[r²SCAN+rVV10] bare Ru(0001) surface, tricarbonyl(trimethylenemethane)ruthenium adsorbed on a full inhibitor layer of (dimethylamino)dimethyl(octyl)silane (bound by SiMe2(nOct)(NMe2) → SiC12H28N* + ½ H2; 1.9 per nm²), less one molecule per cell,, 1.57 nm² cell (remark: it binds more strongly between the inhibitors; the reference layer relaxed to a lower form): shortest carbon–hydrogen distance, from the molecule to an inhibitor = 2.70 angstrom, z-position of the precursor Ru relative to the top heavy atom of the undisturbed layer = 1.6 angstrom, adsorbate net charge from Bader analysis = -0.02 e
[r²SCAN+rVV10] bare Cu(111) surface, tricarbonyl(trimethylenemethane)ruthenium adsorbed on a full inhibitor layer of thiophene (bound by thiophene → C4H3S* + ½ H2; 4.7 per nm²), 1.48 nm² cell: shortest carbon–hydrogen distance, from the molecule to an inhibitor = 2.61 angstrom, z-position of the precursor Ru relative to the top heavy atom of the undisturbed layer = 3.1 angstrom, adsorbate net charge from Bader analysis = -0.02 e